DFT results

At the DFT (PBEsol) level, NbTiO4 (100) (I-4m2) (film 5.9 angstroms in thickness) shows a γ_surf of 0.80 J m-2.